ordered MgS<sub>0.5</sub>Se<sub>0.5</sub>(11-20) (R3m, #160) (slab thickness = 4.1 Å) was studied in DFT (r2SCAN), where its electron affinity equals 2.98 eV. Neutral Sb on the As site (site 4 of 5) in Al<sub>2</sub>In<sub>4</sub>As<sub>5</sub>Sb (Cm, #8) (36-atom host supercell, chemical potentials taken from the elemental phases) was studied in DFT (PBEsol), where its defect formation energy equals 0.53 eV.